DFT results

Compound, Symmetry, Case, Functional, Remark, Result
Mn4Si7, P-4c2, +1.6% uniaxial strain along [001], r²SCAN, -, "energy relative to the unstrained cell 3.335 meV/atom; uniaxial stress, positive in tension 5.698 GPa"
K2CaPbI6, Fm-3m, -, PBEsol+D3(BJ), -, mean electron mass 0.32 m_e
C₂H₁₈CdN₂O₁₂S₂, P-1, (001) in-plane biaxial strain of +0.8%, rVV10, -, mean electron mass 0.81 m_e
In₄Fe, Im-3m, -, optB86b-vdW, doubtful, density of states within about 0.2 eV of the Fermi level 0.399 states/eV per atom; shear modulus (Hill average) 36.10 GPa; Young's modulus (Hill average) 91.17 GPa; Poisson's ratio (Hill average) 0.263; longitudinal speed of sound in a polycrystal 3.896 km/s; transverse speed of sound in a polycrystal 2.210 km/s
NbPbO₃, Pm-3m, -, MN15-L, -, density of states within about 0.2 eV of the Fermi level 0.362 states/eV per atom
Co₂CeBaO₆, P4/mmm, pressure: 2 GPa, PBEsol, -, calculated band gap 0.00 eV
LaBi2O4Cl, P4/mmm, -, HSE06, -, onset of strong absorption (10 per μm) 4.199 eV; reflectance at 589 nm 15.53 %; refractive index at 589 nm 2.301; extinction coefficient at 589 nm 0.000; refractive index at 193 nm 2.769; extinction coefficient at 193 nm 1.256
Rh7Ni2, P-31m, -, HISS, doubtful, volume 13.9 Å³/atom
AlGaTl₃Sb₅, Imm2, -, BLYP, -, density of states within about 0.2 eV of the Fermi level 0.062 states/eV per atom
Ba₂GeS₃, C2/c, in the unit cell of Sr₂GeS₃, rSCAN, -, median energy of the optical transitions 5.113 eV
AuNb₃, P4/nmm, -, PBEsol, -, density of states within about 0.2 eV of the Fermi level 0.866 states/eV per atom
MoZrS₄, C2/m, -, LDA, -, calculated band gap 0.00 eV
UAsSb, P4/nmm, -, HSE06, -, density of states within about 0.4 eV of the Fermi level 0.281 states/eV per atom; largest spin moment on one atom 1.931 μB
HfCaN₂, Imma, C2/m ordering, LDA, doubtful: it includes the strain energy of another functional's geometry, energy relative to the R-3m order 149.2 meV/atom
MnFe4Pt3Co4, Pmmm, -, r²SCAN, -, bulk modulus 186 GPa
Co₂Ir, Fd-3m, -, BEEF-vdW, -, volume 12.4 Å³/atom
Zr₃HfO₈, C2/m, in the unit cell of HfTi₃O₈, r²SCAN, "doubtful: a control may not isolate what it is meant to, or may not be quite as described", hole mass (harmonic mean over directions) 1.665 m_e
PICl₆, P-42₁m, pressure: 2 GPa, SevenNet-l3i5+D3(BJ) (machine-learned potential), -, volume 26.4 Å³/atom
Mo₃Ti₅, P4/mmm, -, PBEsol, doubtful: it relaxed to a cell whose proportions differ from the given one's by over 8%, energy of formation -0.06 eV/atom
Mn₄MoTi, F-43m, -, MACE-MPA-0 (machine-learned potential), without LO-TO splitting, top optical phonon 282 cm-1
In₃Pu, P4/mmm, "+2.4% biaxial strain parallel to (001), zero out-of-plane strain", PBEsol, not the ground state, net moment 0.00 μB/atom
Pd₃Pt₂Si₄, P3m1, in the unit cell of Pt₂Ni₃Si₄, PBEsol, -, density of states within about 0.2 eV of the Fermi level 0.378 states/eV per atom
B₂NSb, -, 2D sheet, SevenNet-0 (machine-learned potential), doubtful: it relaxed to a cell whose proportions differ from the given one's by over 8%, lowest optical phonon at the zone centre (negative if imaginary) -607.2 cm⁻¹
Zn₂WZr₅, I4/mmm, (110) in-plane biaxial strain of -3%, r²SCAN, -, strain normal to the (110) plane 5.349 %